Simulation summary

r²SCAN gives CrTe₂₆Zr₂₇ (Amm2) a net magnetic moment of 0.12 μB per atom.